With r²SCAN+U+rVV10, we obtain for the cesium vanadium iodide Cs2VI6 [R-3m] a net magnetic moment μ of 0.0 μ_B/atom.

Calculations on MgMnV4O12 [C2] with r²SCAN+U yield a B/G ratio of 1.84, a P-wave velocity VP of 5.55 km s⁻¹, a transverse elastic wave velocity vt of 3.12 km s⁻¹, an average sound velocity of 3.47 km s⁻¹, a θD of 431 K and a minimal lattice thermal conductivity (k_min) of 1.1 W m⁻¹ K⁻¹.